Calculated properties

compound; system; functional; remark; Rh 3d5/2 XPS peak position on a Fermi-referenced binding-energy scale calibrated with one measured line [eV]; Rh 3d5/2 BE shift from the substrate signal [eV]
Rh(111) (clean surface); "surface Rh atom (bonded to 9 Rh, and to 2 C of the adsorbate; 0.2 Å above the adsorbate-free surface's top heavy atom; one of 2 alike) beside intact adsorbed MgCp2, adsorbate coverage of 1.01 per nm²"; RPBE ΔSCF on r2SCAN+rVV10 geometries; "its lab check passed, but had no case like this; partly dissociated, with a bond stretched by over 18%; at best metastable, as a reacted form is lower"; 306.96; -0.26